Simulation summary

## Cu2SiO3(10-11) surface (P6_3/mmc)
DFT (r2SCAN) results
remark: perhaps lowered by a distortion
specific surface energy: 0.7 J m⁻²

## Y14CsGe12Te2 (Immm)
DFT (r2SCAN) results
modulus of elasticity in shear: 40 GPa
Young's modulus: 99 GPa

## SnAl3MgN5 (C222_1)
hybrid DFT (HSE06) results
calculated bandgap: 3.6 eV

## Zn2Rh3P (P4_132)
DFT (r2SCAN) results
calculated density: 9.17 g/cm3
decomposition energy ΔE_d (compound minus competing phases): 125 meV per atom
cohesive energy per atom: 4.27 eV per atom
total density of states (TDOS) at E_F: 0.19 per eV per atom

## Ta4BC3 (Cmcm)
DFT (r2SCAN) results
modulus of elasticity in shear: 212 GPa
Young's modulus: 522 GPa

## ZnMgSe2(118) surface (P-4m2)
DFT (r2SCAN) results
specific surface energy: 0.5 J m⁻²

## Mo7CuCd2 (C2/m)
DFT (r2SCAN) results
total magnetic moment per atom: 0.0 μ_B/atom

## Al3ZnCu2PdRh(100) surface (P4/nmm)
DFT (r2SCAN) results
r2SCAN molecular adsorption energy of H2: -0.17 eV